Computed values

perovskite DyGaO₃ by DFT-HSE06 => formation energy -2.8 eV per atom
NaTi2Cl6 (P-31m) by rev-vdW-DF2 (remark: the magnetic order is undecided) => net magnetic moment 0.3 μB per atom
rhombohedral HfOS (R3m, no. 160) by DFT-PBE => formation energy -2.3 eV per atom
trigonal ZnRe₂O₈ (P3̄m1, no. 164) by r²SCAN+rVV10 => computed band gap 4.5 eV
orthorhombic KCaBr₃ (Cmcm, no. 63) by r²SCAN+rVV10 => volume 31 Å³ per atom
half-Heusler ScNiSb by DFT-r2SCAN => bulk modulus 113 GPa
orthorhombic SnO·2H₂O (Cmc2₁, no. 36) by r²SCAN+rVV10 => net magnetic moment 0.0 μB per atom
VOF2·H2O (Imm2) by r²SCAN+rVV10 => net magnetic moment 0.0 μB per atom